formula	functional	remark	result
Ru(0001): cyclo[CCHCHCHCHCH]* → cyclo[CCCHCHCHCH]* + H*	optB88-vdW//rev-vdW-DF2	the same calculation in rev-vdW-DF2 missed its lab check	forward barrier Ea,fwd, referenced to the adsorbed reactant 0.96 eV
reaction MoH2Cp2* → MoHCp2* + H* on Mo(321)	RPBE//rev-vdW-DF2	the barrier may be too low, as DFT didn't follow the whole path; it probably has a faster way to split	forward barrier Ea,fwd, referenced to the adsorbed reactant 0.10 eV; ETS relative to the gas-phase reactant -2.10 eV